First-principles data

r2SCAN with HSE06 band edges gives Be on Ge's site in ZnBeGe2N4 (I-4) (site 2b at 0 0 0.5) (remark: further charges may be stable) an emission width at 300 K (electron capture at charge -1) of 0.47 eV. r2SCAN with HSE06 band edges predicts that a Sn-on-Ca antisite defect (Sn(Ca)) in nordenskiöldine (CaSn(BO3)2) (remark: further charges may be stable) has an emission width at 300 K (electron capture at charge +1) of 0.71 eV.